- Y4O3 in No. 166, under an applied pressure of 4 GPa: DFT (r2SCAN) volume per atom 16.2 Å^3/atom
- SnO in Cmc21: hybrid DFT (HSE06) computed band gap 2.12 eV; vs experiment: SnO (P4/nmm): band gap = 0.7 eV